Simulation summary

| formula | space group | system | theory | D(E) averaged from about 0.4 eV below to about 0.4 eV above EF [states/eV per atom] | energy relative to the ferromagnetically initialized configuration [meV per V atom] |
|---|---|---|---|---|---|
| V2STe2 | P-6m2, #187 | nonmagnetic calculation | DFT-PBEsol | 1.032 | 65.57 |